Simulation summary

r2SCAN+rVV10//rev-vdW-DF2 predicts that the Ru(0001) surface reaction AlH2(N(CH3)3) → AlH2 + N(CH3)3 (all species adsorbed) (remark: the same calculation in rev-vdW-DF2 missed its lab check) has an activation barrier from the adsorbed reactant of 1.54 eV. RPBE//rev-vdW-DF2 gives the reaction Al(N(CH3)2)3F* → Al(N(CH3)2)2F* + N(CH3)2* on Al-terminated Al3Ta(110) (remark: the barrier may be too low, as DFT didn't follow the whole path) an activation barrier from the adsorbed reactant of 0.24 eV. RPBE//rev-vdW-DF2 predicts that the surface reaction SiI(ads) → I(ads) + Si(ads) on Mo(110) (remark: the saddle is mainly another motion than the bond's breaking) has an activation barrier from the adsorbed reactant of 0.24 eV. r2SCAN+rVV10//rev-vdW-DF2 predicts that the reaction cyclo[CCCH2CH2CCHCHCH2]* → cyclo[CCCH2CHCCHCHCH2]* + H* on Rh(211) (remark: the same calculation in rev-vdW-DF2 missed its lab check; the slab's lower magnetic state isn't used) has an activation barrier from the adsorbed reactant of 0.63 eV.